Calculated properties

| Compound | Case | Method | Remark | Result |
|---|---|---|---|---|
| the reaction Si3H8* → SiH3SiH2* + SiH3* on Ni-terminated δ-Ni2Si(100) (axes b < a < c) precovered with 2.9 PF3 per nm² | 1.05 nm² cell | harmonic transition-state theory on r2SCAN+rVV10//rev-vdW-DF2 | the same calculation in rev-vdW-DF2 missed its lab check on clean surfaces' barriers; the layer rearranges into a higher form than its reference, and a lower one may exist; the barrier may be too low, as DFT didn't follow the whole path | lg(k_rev/s⁻¹) at 300 °C, site-normalised, unit coverages -2.0; log10 of the reactive uptake coefficient at 300 °C, excluding site blocking by the layer 0.0 |
| the reaction MoCl4* + SiI3* → MoCl3* + SiClI3* on Si-terminated hexagonal MoSi2(10-11) | - | harmonic transition-state theory on optB88-vdW//rev-vdW-DF2 | the same calculation in rev-vdW-DF2 missed its lab check on barriers; the surface itself rearranges; a lower path, on which other bonds change too, may exist | lg(k_rev/s⁻¹) at 300 °C, site-normalised, unit coverages 1.8 |
| reaction Pt(MeCp)(CH3)3* → Pt(MeCp)(CH3)2* + CH3* on Pt(111) | - | harmonic transition-state theory on r2SCAN+rVV10//rev-vdW-DF2 | the same calculation in rev-vdW-DF2 missed its lab check on barriers; an adsorbate's ring lies on the surface, and has nearly left its metal; only an estimate, as no saddle converged | lg(k_rev/s⁻¹) at 300 °C, site-normalised, unit coverages -14.5 |
| O₃* → O₂* + O* on Ru(101̄5) with 2.2 trimethylenemethane units per nm² preadsorbed | 1.35 nm² cell, tmm: trimethylenemethane | harmonic transition-state theory on r2SCAN+rVV10//rev-vdW-DF2 | the same calculation in rev-vdW-DF2 missed its lab check on clean surfaces' barriers; the layer rearranges into a lower form than its reference; an adsorbed state may be short-lived; it may split as it lands; the layer has a lower arrangement that the search missed; the layer rearranges into a higher form than its reference, and a lower one may exist; the search may have missed a lower arrangement of the layer; the barrier may be far too high, as the top wasn't joined to the reactant; no saddle, as the path falls straight to the products; further bonds break past the saddle | lg(k_rev/s⁻¹) at 300 °C, site-normalised, unit coverages -23.0 |
| the reaction CH3C(CH2)CH3* → CH3C(CH2)CH2* + H* on Al/Cu-terminated θ-CuAl2(101) | - | harmonic transition-state theory on optB88-vdW//rev-vdW-DF2 | the same calculation in rev-vdW-DF2 missed its lab check on barriers; the surface itself rearranges | lg(k_rev/s⁻¹) at 300 °C, site-normalised, unit coverages 8.4 |
| SiH₂Cl₂* dissociating into SiHCl₂* and H* on Ru/Si-terminated RuSi (CsCl type) (110) precovered with 3.1 PF₃ per square nanometre | simulation cell of 0.97 nm² in the surface plane | harmonic transition-state theory on r2SCAN+rVV10//rev-vdW-DF2 | the same calculation in rev-vdW-DF2 missed its lab check on clean surfaces' barriers | lg(k_rev/s⁻¹) at 300 °C, site-normalised, unit coverages 9.4; log10 of the reactive uptake coefficient at 300 °C, excluding site blocking by the layer 0.0 |
| the reaction Ir(cyclo[CCH2CH2CHCHCH2CH2CH])(Cp)* → Ir(Cp)* + cyclo[CCH2CH2CHCHCH2CH2CH]* on Ir(100) | - | harmonic transition-state theory on rev-vdW-DF2 | this method missed its lab check on barriers; the saddle is mainly another motion than the bond's breaking; further bonds break past the saddle | lg(k_rev/s⁻¹) at 300 °C, site-normalised, unit coverages 1.0 |
| the reaction CH3CH2OH* → CH2CH2OH* + H* on Rh(111) precovered with 2.5 Me-amd per nm² | 1.57 nm² cell, Me-amd: N,N'-dimethylacetamidinate | harmonic transition-state theory on RPBE//rev-vdW-DF2 | - | lg(k_rev/s⁻¹) at 300 °C, site-normalised, unit coverages 11.3 |
| *SiFI₂ → *SiI₂ + *F on the Co/Si-terminated CoSi₂(110) facet | - | harmonic transition-state theory on optB88-vdW//rev-vdW-DF2 | the same calculation in rev-vdW-DF2 missed its lab check on barriers; an adsorbate has partly split | lg(k_rev/s⁻¹) at 300 °C, site-normalised, unit coverages 7.6 |
| HI* → H* + I* step on Si-terminated NbSi₂(101̄2) carrying a preadsorbed silicon density of 9.8 per nm² | simulation cell of 1.53 nm² in the surface plane | harmonic transition-state theory on rev-vdW-DF2 | this method missed its lab check on clean surfaces' barriers; no saddle, as the path falls straight to the products | lg(k_rev/s⁻¹) at 300 °C, site-normalised, unit coverages -0.3; log10 of the probability of reaction per surface impingement from the gas at 300 °C -0.1 |
| reaction Mo(C6H6)2* → Mo(cyclo[CCHCHCHCHCH])(C6H6)* + H* on Mo(111) | - | harmonic transition-state theory on optB88-vdW//rev-vdW-DF2 | the same calculation in rev-vdW-DF2 missed its lab check on barriers; an adsorbate's ring lies on the surface, and has nearly left its metal | lg(k_rev/s⁻¹) at 300 °C, site-normalised, unit coverages -24.8 |
| reaction Si2H6* → 2 SiH3* on Co/Si-terminated CoSi(100) precovered with 1.3 iPr-amd per nm² | 1.56 nm² cell, iPr-amd: N,N'-diisopropylacetamidinate | harmonic transition-state theory on r2SCAN+rVV10//rev-vdW-DF2 | the same calculation in rev-vdW-DF2 missed its lab check on clean surfaces' barriers; the barrier may be too high, as the path starts above the reactants' lowest state; the slab's lower magnetic state isn't used | lg(k_rev/s⁻¹) at 300 °C, site-normalised, unit coverages -4.3; log10 of the reactive uptake coefficient at 300 °C, excluding site blocking by the layer 0.0 |
| splitting of adsorbed O₂ into 2 adsorbed oxygen atoms on the silicon-terminated (112) face of tetragonal WSi₂ already carrying 12.9 oxygen atoms per square nanometer | simulation cell of 1.24 nm² in the surface plane | harmonic transition-state theory on rev-vdW-DF2 | this method missed its lab check on clean surfaces' barriers; the surface itself rearranges; the layer rearranges into a higher form than its reference, and a lower one may exist; may include a further rebuilding of the surface | lg(k_rev/s⁻¹) at 300 °C, site-normalised, unit coverages -27.3 |
| decomposition of adsorbed CCC to adsorbed C2 and adsorbed atomic carbon on the Ni(111) surface | - | harmonic transition-state theory on optB88-vdW//rev-vdW-DF2 | the same calculation in rev-vdW-DF2 missed its lab check on barriers; the surface itself rearranges; a lower minimum than the products' lies just after the saddle | lg(k_rev/s⁻¹) at 300 °C, site-normalised, unit coverages 3.0 |
| reaction AlCpI2* → AlCpI* + I* on Al-terminated Ni2Al3(10-11) | - | harmonic transition-state theory on r2SCAN+rVV10//rev-vdW-DF2 | the same calculation in rev-vdW-DF2 missed its lab check on barriers | lg(k_rev/s⁻¹) at 300 °C, site-normalised, unit coverages 7.9; log10 of the probability of reaction per surface impingement from the gas at 300 °C 0.0 |
| elementary step Si₃H₈* → SiH₃SiHSiH₃* + H* on the Si termination of Mo₃Si(110) at 5.9 nm⁻² I precoverage | simulation cell of 1.35 nm² in the surface plane | harmonic transition-state theory on r2SCAN+rVV10//rev-vdW-DF2 | the same calculation in rev-vdW-DF2 missed its lab check on clean surfaces' barriers; an adsorbate has partly split; the layer rearranges into a higher form than its reference, and a lower one may exist | lg(k_rev/s⁻¹) at 300 °C, site-normalised, unit coverages 10.5 |
| the reaction SiI3OCH(CH3)2* → SiI2OCH(CH3)2* + I* on Si/Ti-terminated C54-TiSi2(131) (axes a < b < c) | - | harmonic transition-state theory on RPBE//rev-vdW-DF2 | it probably has a faster way to split | lg(k_rev/s⁻¹) at 300 °C, site-normalised, unit coverages 0.1; log10 of the probability of reaction per surface impingement from the gas at 300 °C 0.0 |
| reaction Al(CH3)* → Al* + CH3* on Al/Ir-terminated IrAl(110) precovered with 9.8 Al per nm² | simulation cell of 1.02 nm² in the surface plane | harmonic transition-state theory on r2SCAN+rVV10//rev-vdW-DF2 | the same calculation in rev-vdW-DF2 missed its lab check on clean surfaces' barriers; the search may have missed a lower arrangement of the layer | lg(k_rev/s⁻¹) at 300 °C, site-normalised, unit coverages 7.2 |
| the reaction cyclo[C(CH3)(NCH3)N(CH3)SiH2]* → SiH2N(C(CH3)(NCH3))(CH3)* on Ni/Si-terminated NiSi(010) (axes b < a < c) | - | harmonic transition-state theory on optB88-vdW//rev-vdW-DF2 | the same calculation in rev-vdW-DF2 missed its lab check on barriers; the barrier may be far too high, as the path may not begin at the reactant's lowest pose; the path may not begin at the reactant's pose | common logarithm of the rate constant of the back reaction in s⁻¹ at 300 °C 1.7 |
| Mo(NH)F₄_ads + H_ads → Mo(NH)F₃_ads + HF_ads on Mo₂N(001) (β phase, Mo/N-terminated) | - | harmonic transition-state theory on rev-vdW-DF2 | this method missed its lab check on barriers; a lower minimum than the products' lies just after the saddle; only an estimate, as no saddle converged | lg(k_rev/s⁻¹) at 300 °C, site-normalised, unit coverages 4.9 |
| reaction Al(CH₃)₂ClF* + RuF₄* → Ru(CH₃)F₄* + Al(CH₃)ClF* on the Al/Ru-terminated RuAl(110) surface | - | harmonic transition-state theory on RPBE//rev-vdW-DF2 | only an estimate, as no saddle converged; further bonds break past the saddle | lg(k_rev/s⁻¹) at 300 °C, site-normalised, unit coverages 2.1 |
| reaction of adsorbed Si₂H₆ with adsorbed Cl to form adsorbed SiH₃SiH₂ and HCl on the Si-terminated (210) surface of TiSi (lattice constants b < c < a) | - | harmonic transition-state theory on rev-vdW-DF2 | this method missed its lab check on barriers; only an estimate, as no saddle converged | lg(k_rev/s⁻¹) at 300 °C, site-normalised, unit coverages 10.4 |
| reaction Zr(CH3C(CH2)CH3)CpCl2* → ZrCpCl2* + CH3C(CH2)CH3* on Al-terminated D023-ZrAl3(110) | - | harmonic transition-state theory on optB88-vdW//rev-vdW-DF2 | the same calculation in rev-vdW-DF2 missed its lab check on barriers | lg(k_rev/s⁻¹) at 300 °C, site-normalised, unit coverages 2.2 |
| the reaction NiCp(NO)* → Ni(NO)* + (Cp)* on Al-terminated NiAl(100) | - | harmonic transition-state theory on optB88-vdW//rev-vdW-DF2 | the same calculation in rev-vdW-DF2 missed its lab check on barriers; it probably has a faster way to split; no saddle, and the path may rise further | lg(k_rev/s⁻¹) at 300 °C, site-normalised, unit coverages 8.2; log10 of the probability of reaction per surface impingement from the gas at 300 °C 0.0 |